Relaxed structures from a DFT study of P on S's site at the Zn core of the 30° Shockley partial in ZnS (F-43m)

They can include metastable forms and reference structures, such as a clean host or a free molecule. Learned potentials proposed many of the starting structures, and made any amorphous part.

The defect in the dipole's cell (PS287Zn288, charge -1), relaxed in r2SCAN:
576
Lattice="20.4859 -18.6917 0.9476 19.2474 18.6917 -1.1336 0 0 15.2456" pbc="T T T"
Zn 12.669 9.673 -0.457
Zn 25.903 9.766 -0.524
S 12.694 12.024 -0.457
S 25.896 12.076 -0.487
S 21.555 5.834 -0.358
Zn 17.109 6.58 -0.359
Zn 23.736 6.637 -0.417
S 17.1 8.922 -0.397
S 23.713 8.958 -0.438
Zn 19.3 9.711 -0.392
S 19.313 12.046 -0.376
Zn 14.905 12.804 -0.39
Zn 21.516 12.846 -0.404
Zn 21.617 3.507 -0.271
S 21.55 15.175 -0.341
Zn 17.171 15.939 -0.306
S 24.01 -0.399 -0.062
Zn 19.611 0.387 -0.085
Zn 26.141 0.445 -0.1
Zn 12.994 0.327 -0.02
S 22.006 -3.501 0.094
Zn 17.56 -2.727 0.093
Zn 24.201 -2.737 0.113
S 15.392 -3.517 0.168
S 28.752 -3.435 0.211
Zn 28.742 -5.814 0.301
S 13.266 -6.652 0.356
Zn 11.035 -2.731 0.388
Zn 31.004 -2.759 0.518
Zn 8.856 -5.837 0.554
S 8.839 -3.541 0.638
S 35.439 -3.545 0.62
Zn 4.514 -2.706 0.742
S 4.583 -0.373 0.848
S 31.198 -0.396 0.812
S 37.77 -0.411 0.754
Zn 35.591 0.378 0.781
Zn 2.421 0.411 0.91
Zn 9.138 0.308 0.961
S 35.747 2.711 0.979
Zn 4.836 3.518 1.093
Zn 31.472 3.59 1.099
S 9.328 2.675 1.221
S 31.444 5.892 1.183
Zn 29.269 0.612 1.31
Zn 7.124 6.595 1.254
S 29.254 2.865 1.358
S 11.563 5.759 1.417
Zn 27.021 6.694 1.368
S 27.01 8.997 1.375
Zn 24.811 12.87 1.43
Zn 11.575 3.371 1.465
S 24.851 5.863 1.49
Zn 13.767 6.542 1.498
Zn 20.433 6.609 1.545
S 13.778 8.898 1.457
S 20.412 8.94 1.513
Zn 15.983 9.683 1.506
Zn 22.607 9.739 1.472
S 16.007 12.028 1.516
S 22.609 12.064 1.495
Zn 18.214 12.819 1.533
S 16.122 2.706 1.612
S 22.735 2.722 1.648
Zn 18.304 3.486 1.64
Zn 24.887 3.547 1.57
S 18.243 5.822 1.554
S 18.261 15.156 1.594
Zn 20.472 15.962 1.575
S 20.73 -0.398 1.838
S 27.323 -0.379 1.832
Zn 16.316 0.373 1.823
Zn 22.893 0.397 1.826
S 14.17 -0.413 1.889
S 23.086 -15.943 2.024
S 18.689 -3.506 2.006
S 25.36 -3.486 2.039
Zn 20.871 -2.73 1.987
Zn 18.702 -15.177 2.055
S 18.764 -12.842 2.127
S 25.377 -12.827 2.118
Zn 20.971 -12.053 2.1
S 20.989 -9.715 2.12
Zn 23.195 -8.942 2.126
S 16.556 -6.618 2.147
S 23.188 -6.598 2.091
Zn 18.744 -5.834 2.09
Zn 25.395 -5.839 2.127
Zn 14.261 -2.73 2.07
Zn 27.573 -2.744 2.08
Zn 14.407 -12.047 2.208
S 14.391 -9.735 2.249
S 27.624 -9.734 2.193
Zn 16.584 -8.939 2.165
S 29.849 -6.609 2.228
Zn 29.84 -8.978 2.282
Zn 12.159 -5.869 2.269
S 12.125 -3.582 2.258
Zn 9.971 -8.933 2.392
S 9.954 -6.631 2.442
Zn 32.077 -5.88 2.384
S 32.113 -3.524 2.442
Zn 34.35 -2.77 2.529
S 5.579 -3.505 2.634
Zn 7.794 -2.693 2.564
S 7.835 -0.387 2.747
S 34.491 -0.423 2.693
Zn 32.355 0.422 2.712
Zn 38.877 0.393 2.664
S 1.318 -0.39 2.808
Zn 5.706 0.409 2.758
Zn 34.694 3.518 2.893
S 5.933 2.748 2.999
S 32.484 2.736 3.001
Zn 8.203 3.438 3.111
Zn 30.349 6.675 3.102
S 8.222 5.809 3.167
Zn 28.128 3.629 3.276
S 28.142 5.92 3.258
Zn 10.448 6.546 3.305
S 10.455 8.918 3.254
Zn 25.902 9.766 3.291
S 12.692 12.033 3.349
S 25.895 12.075 3.326
S 12.767 2.666 3.414
S 14.912 5.8 3.415
Zn 23.734 6.64 3.398
S 17.1 8.922 3.415
S 23.712 8.959 3.375
Zn 12.668 9.677 3.352
Zn 19.3 9.711 3.42
S 19.313 12.046 3.436
Zn 14.908 12.801 3.422
Zn 21.516 12.846 3.408
S 26.01 2.746 3.479
Zn 14.954 3.451 3.495
Zn 21.615 3.509 3.545
S 21.553 5.836 3.456
Zn 17.108 6.581 3.452
S 21.551 15.176 3.471
Zn 17.177 15.937 3.507
S 19.442 2.716 3.561
S 10.933 -0.54 3.698
S 17.448 -0.4 3.744
S 24.028 -0.399 3.744
Zn 19.611 0.388 3.73
Zn 26.163 0.438 3.713
Zn 12.993 0.327 3.791
Zn 21.998 -15.167 3.932
S 22.01 -3.499 3.905
Zn 17.56 -2.727 3.904
Zn 24.205 -2.738 3.927
S 19.783 -15.962 3.954
S 22.064 -12.827 4.002
Zn 17.68 -12.054 4.039
Zn 24.282 -12.055 4.022
S 24.305 -9.707 4.036
Zn 19.883 -8.941 4.026
S 19.865 -6.608 3.998
S 26.527 -6.592 4.046
Zn 22.061 -5.837 3.99
S 15.392 -3.517 3.979
S 28.752 -3.443 4.03
S 15.479 -12.849 4.106
S 17.684 -9.726 4.066
Zn 26.523 -8.951 4.09
Zn 15.44 -5.834 4.055
Zn 28.742 -5.825 4.118
Zn 13.287 -8.957 4.163
S 13.265 -6.653 4.167
Zn 11.034 -2.731 4.2
S 11.079 -9.713 4.284
Zn 30.997 -2.774 4.345
Zn 8.855 -5.837 4.365
S 8.839 -3.541 4.45
S 35.442 -3.546 4.434
Zn 4.515 -2.706 4.553
S 31.186 -0.401 4.602
S 37.778 -0.412 4.564
Zn 35.608 0.382 4.605
S 4.584 -0.373 4.659
Zn 2.423 0.412 4.722
Zn 9.137 0.308 4.772
S 35.749 2.714 4.791
Zn 4.836 3.517 4.904
Zn 31.473 3.598 4.924
S 9.327 2.675 5.032
S 31.445 5.896 4.995
Zn 7.124 6.594 5.065
Zn 29.269 0.618 5.152
S 29.258 2.866 5.175
S 11.562 5.759 5.227
Zn 27.027 6.681 5.178
S 27.012 8.986 5.184
Zn 24.809 12.872 5.242
Zn 11.575 3.371 5.276
S 24.854 5.856 5.299
Zn 13.767 6.542 5.308
S 13.777 8.899 5.265
S 20.411 8.941 5.326
Zn 15.982 9.684 5.318
Zn 22.605 9.741 5.285
S 16.006 12.029 5.329
S 22.608 12.065 5.308
Zn 18.214 12.818 5.345
S 16.12 2.706 5.423
Zn 24.896 3.539 5.383
S 18.241 5.823 5.366
Zn 20.43 6.61 5.358
S 18.26 15.156 5.408
Zn 20.472 15.961 5.387
S 22.741 2.72 5.458
Zn 18.302 3.487 5.452
S 20.739 -0.397 5.648
S 27.328 -0.386 5.647
Zn 16.314 0.373 5.634
Zn 22.906 0.395 5.637
S 14.169 -0.413 5.7
S 23.087 -15.942 5.834
S 18.69 -3.505 5.817
Zn 20.873 -2.728 5.799
Zn 18.707 -15.174 5.867
S 18.765 -12.841 5.938
S 25.377 -12.827 5.929
Zn 20.972 -12.053 5.912
S 20.989 -9.715 5.931
Zn 23.195 -8.942 5.938
S 23.188 -6.598 5.903
Zn 18.745 -5.833 5.901
Zn 25.395 -5.841 5.942
S 25.361 -3.487 5.852
Zn 27.576 -2.753 5.907
Zn 14.26 -2.73 5.881
Zn 14.409 -12.043 6.023
S 27.624 -9.736 6.005
Zn 16.584 -8.938 5.977
S 16.557 -6.617 5.958
S 29.85 -6.612 6.043
S 14.392 -9.733 6.06
Zn 29.84 -8.981 6.096
Zn 12.158 -5.87 6.08
S 12.125 -3.583 6.069
Zn 9.969 -8.934 6.203
Zn 32.077 -5.884 6.199
S 9.953 -6.632 6.253
S 32.113 -3.527 6.253
Zn 34.35 -2.77 6.344
S 5.578 -3.504 6.446
Zn 7.794 -2.694 6.376
S 34.493 -0.421 6.496
Zn 32.357 0.428 6.529
Zn 38.883 0.394 6.478
S 1.322 -0.391 6.619
S 7.835 -0.387 6.558
Zn 5.705 0.408 6.57
Zn 34.697 3.521 6.709
S 5.932 2.747 6.811
S 32.487 2.74 6.812
Zn 8.203 3.436 6.923
Zn 30.348 6.677 6.917
S 8.221 5.807 6.978
Zn 28.138 3.617 7.11
S 28.144 5.912 7.071
Zn 10.447 6.542 7.116
S 10.455 8.912 7.066
Zn 25.902 9.766 7.097
S 25.895 12.075 7.135
S 12.766 2.666 7.225
S 14.91 5.801 7.226
Zn 23.734 6.638 7.206
S 17.099 8.922 7.228
S 23.712 8.958 7.184
Zn 12.668 9.674 7.163
Zn 19.298 9.712 7.232
S 12.691 12.025 7.159
S 19.312 12.046 7.248
Zn 14.903 12.804 7.234
Zn 21.515 12.847 7.221
S 26.015 2.74 7.292
Zn 14.954 3.452 7.307
S 21.553 5.835 7.265
Zn 17.107 6.581 7.265
S 21.55 15.176 7.284
Zn 17.17 15.938 7.32
S 19.442 2.716 7.369
Zn 21.616 3.508 7.352
S 10.933 -0.541 7.51
Zn 19.611 0.387 7.537
Zn 26.182 0.433 7.543
S 17.448 -0.4 7.554
S 24.038 -0.399 7.556
Zn 12.993 0.327 7.603
Zn 22 -15.167 7.744
S 22.009 -3.499 7.715
Zn 17.561 -2.727 7.715
Zn 24.205 -2.738 7.741
S 19.785 -15.961 7.765
S 22.065 -12.827 7.814
Zn 24.282 -12.056 7.834
S 24.305 -9.708 7.847
Zn 19.883 -8.941 7.838
S 19.864 -6.608 7.809
Zn 22.061 -5.836 7.802
S 15.392 -3.517 7.79
S 28.753 -3.446 7.847
S 15.48 -12.847 7.918
Zn 17.682 -12.053 7.852
S 17.684 -9.725 7.878
Zn 26.522 -8.953 7.903
S 26.527 -6.594 7.859
Zn 15.44 -5.833 7.867
Zn 28.743 -5.825 7.936
Zn 13.287 -8.956 7.976
S 13.265 -6.652 7.978
Zn 11.034 -2.732 8.011
S 11.078 -9.711 8.095
Zn 8.855 -5.838 8.176
S 35.436 -3.544 8.249
Zn 31.004 -2.767 8.168
S 8.839 -3.542 8.261
Zn 4.514 -2.706 8.366
S 31.206 -0.41 8.379
S 37.781 -0.412 8.372
Zn 35.609 0.384 8.42
S 4.583 -0.373 8.471
Zn 2.421 0.411 8.536
Zn 9.137 0.307 8.584
S 35.755 2.717 8.602
Zn 4.835 3.515 8.716
Zn 31.474 3.601 8.747
S 9.327 2.674 8.843
S 31.445 5.901 8.805
Zn 7.123 6.59 8.877
S 29.265 2.854 9.004
S 11.562 5.758 9.04
Zn 27.023 6.689 8.981
S 27.011 8.993 8.991
Zn 29.33 0.593 9.086
Zn 11.575 3.371 9.088
S 24.853 5.857 9.107
Zn 13.766 6.542 9.12
S 13.776 8.899 9.077
S 20.412 8.94 9.136
Zn 15.98 9.685 9.13
Zn 22.606 9.739 9.095
S 16.004 12.03 9.141
S 22.609 12.063 9.118
Zn 24.81 12.87 9.052
S 16.121 2.706 9.234
Zn 24.893 3.539 9.19
S 18.242 5.822 9.177
Zn 20.432 6.609 9.169
Zn 18.211 12.82 9.157
S 18.257 15.157 9.22
Zn 20.469 15.962 9.199
S 22.737 2.719 9.265
Zn 18.304 3.487 9.262
Zn 16.315 0.373 9.444
Zn 22.9 0.394 9.44
S 14.17 -0.413 9.511
S 20.734 -0.398 9.455
S 27.34 -0.388 9.471
S 23.085 -15.944 9.647
S 18.689 -3.505 9.628
Zn 20.872 -2.729 9.61
Zn 18.709 -15.174 9.679
S 18.767 -12.84 9.75
S 25.375 -12.83 9.74
Zn 20.973 -12.053 9.723
S 20.988 -9.715 9.742
Zn 23.195 -8.943 9.75
S 23.186 -6.6 9.714
Zn 18.745 -5.833 9.713
S 25.356 -3.489 9.663
Zn 27.576 -2.758 9.73
Zn 14.261 -2.73 9.692
Zn 14.409 -12.043 9.837
S 27.621 -9.741 9.817
Zn 16.585 -8.937 9.789
S 16.557 -6.616 9.77
Zn 25.393 -5.841 9.754
S 14.392 -9.731 9.872
Zn 29.838 -8.987 9.907
S 29.847 -6.624 9.855
Zn 12.159 -5.869 9.892
S 12.125 -3.583 9.88
Zn 9.971 -8.934 10.016
Zn 32.073 -5.887 10.01
S 9.954 -6.632 10.065
S 32.104 -3.55 10.069
Zn 34.323 -2.759 10.156
Zn 7.794 -2.694 10.187
S 5.579 -3.506 10.257
S 34.495 -0.416 10.294
Zn 38.873 0.391 10.294
S 1.316 -0.391 10.433
S 7.835 -0.388 10.37
Zn 5.706 0.407 10.382
Zn 32.336 0.419 10.411
Zn 34.7 3.529 10.521
S 5.932 2.746 10.623
S 32.505 2.763 10.619
Zn 8.203 3.435 10.734
Zn 30.35 6.675 10.732
S 8.221 5.806 10.791
Zn 28.126 3.645 10.911
S 28.137 5.936 10.876
Zn 10.447 6.542 10.929
S 10.455 8.911 10.879
Zn 25.903 9.765 10.909
S 25.896 12.075 10.946
S 12.767 2.666 11.037
S 14.911 5.8 11.038
Zn 23.737 6.637 11.016
S 17.099 8.922 11.038
S 23.713 8.957 10.995
Zn 12.667 9.675 10.976
Zn 19.299 9.711 11.043
S 12.69 12.024 10.974
Zn 14.899 12.808 11.045
Zn 21.516 12.846 11.031
S 26.007 2.745 11.096
Zn 14.954 3.451 11.118
S 21.555 5.834 11.076
Zn 17.108 6.581 11.075
S 19.312 12.046 11.059
S 21.55 15.175 11.094
Zn 17.163 15.94 11.13
S 19.443 2.716 11.181
Zn 21.617 3.506 11.163
S 10.934 -0.541 11.321
Zn 19.611 0.387 11.348
Zn 26.159 0.432 11.344
S 17.448 -0.4 11.365
S 24.019 -0.401 11.361
Zn 12.994 0.327 11.414
S 22.006 -3.5 11.527
Zn 17.56 -2.727 11.527
S 19.782 -15.963 11.579
Zn 21.996 -15.169 11.557
S 22.063 -12.83 11.626
Zn 24.28 -12.059 11.645
Zn 19.885 -8.94 11.65
S 19.864 -6.608 11.621
Zn 22.061 -5.837 11.614
S 15.392 -3.516 11.602
Zn 24.203 -2.738 11.552
S 15.487 -12.838 11.73
Zn 17.686 -12.049 11.664
S 17.686 -9.722 11.689
S 24.3 -9.714 11.659
Zn 26.517 -8.96 11.714
S 26.517 -6.606 11.67
Zn 15.44 -5.833 11.679
Zn 28.732 -5.834 11.743
S 28.735 -3.479 11.654
Zn 13.288 -8.956 11.788
S 13.266 -6.652 11.79
Zn 11.035 -2.732 11.823
S 11.08 -9.71 11.908
Zn 8.856 -5.838 11.988
Zn 30.982 -2.69 11.966
S 8.839 -3.542 12.072
S 35.431 -3.541 12.057
Zn 4.514 -2.707 12.176
P 31.124 -0.404 12.165
S 37.767 -0.411 12.189
Zn 35.582 0.367 12.233
S 4.583 -0.374 12.283
Zn 2.421 0.41 12.347
Zn 9.138 0.307 12.396
S 35.748 2.707 12.416
Zn 4.835 3.516 12.527
Zn 31.46 3.579 12.551
S 31.445 5.892 12.619
Zn 29.24 0.634 12.697
S 9.327 2.674 12.655
Zn 7.123 6.591 12.689
S 29.227 2.905 12.808
Zn 27.025 6.69 12.797
S 27.011 8.995 12.806
Zn 11.575 3.371 12.9
S 11.562 5.758 12.852
S 24.854 5.858 12.92
Zn 13.767 6.542 12.932
S 13.777 8.898 12.89
S 20.412 8.939 12.947
Zn 15.981 9.685 12.94
Zn 22.607 9.739 12.906
S 16.004 12.03 12.95
S 22.609 12.063 12.929
Zn 24.811 12.87 12.863
S 16.122 2.706 13.045
Zn 24.894 3.54 12.997
S 18.243 5.822 12.988
Zn 20.433 6.608 12.979
Zn 18.212 12.819 12.967
S 18.257 15.157 13.028
Zn 20.469 15.961 13.009
S 22.738 2.719 13.078
Zn 18.304 3.486 13.073
S 14.17 -0.412 13.323
S 20.732 -0.398 13.269
S 27.287 -0.364 13.282
Zn 16.316 0.373 13.256
Zn 22.898 0.394 13.252
S 18.688 -3.506 13.44
Zn 20.871 -2.73 13.421
S 23.085 -15.944 13.458
Zn 18.7 -15.179 13.492
Zn 20.971 -12.054 13.535
S 23.186 -6.6 13.526
Zn 18.744 -5.833 13.524
S 25.356 -3.487 13.475
Zn 14.261 -2.73 13.504
Zn 27.571 -2.722 13.503
S 18.766 -12.844 13.562
S 25.376 -12.829 13.552
Zn 14.405 -12.046 13.647
S 20.988 -9.717 13.555
S 27.622 -9.74 13.628
Zn 16.584 -8.938 13.6
Zn 23.194 -8.943 13.561
S 16.557 -6.617 13.582
Zn 25.393 -5.838 13.562
S 14.392 -9.733 13.684
Zn 29.838 -8.984 13.719
S 29.848 -6.621 13.666
Zn 12.159 -5.869 13.704
S 12.126 -3.582 13.692
Zn 9.971 -8.933 13.828
Zn 32.076 -5.884 13.824
S 9.954 -6.631 13.877
S 32.112 -3.549 13.878
Zn 34.328 -2.758 13.965
Zn 7.794 -2.694 13.999
Zn 32.269 0.392 14.028
S 5.579 -3.506 14.068
S 34.465 -0.415 14.132
Zn 38.873 0.391 14.101
S 1.316 -0.391 14.244
S 7.835 -0.388 14.181
Zn 5.706 0.408 14.193
Zn 34.678 3.511 14.327
S 5.932 2.747 14.434
S 32.483 2.722 14.439
Zn 8.203 3.436 14.546
Zn 30.35 6.675 14.536
S 8.221 5.807 14.602
Zn 28.117 3.648 14.715
S 28.137 5.939 14.7
Zn 10.448 6.543 14.74
S 10.456 8.913 14.691
S 12.767 2.666 14.848
S 14.912 5.8 14.849
S 26 2.756 14.919
Zn 14.955 3.451 14.93
S 19.443 2.716 14.993
S 10.934 -0.54 15.132
S 17.447 -0.4 15.177
S 19.783 -15.963 15.39
Zn 21.996 -15.168 15.368
S 22.065 -12.828 15.437
S 19.863 -6.61 15.432
Zn 22.059 -5.838 15.424
S 15.479 -12.852 15.54
Zn 17.678 -12.057 15.473
Zn 24.282 -12.055 15.457
S 17.683 -9.727 15.5
S 24.305 -9.708 15.47
Zn 19.882 -8.943 15.46
Zn 26.523 -8.95 15.523
S 26.528 -6.59 15.479
Zn 15.44 -5.833 15.49
Zn 13.287 -8.956 15.598
S 11.08 -9.711 15.719
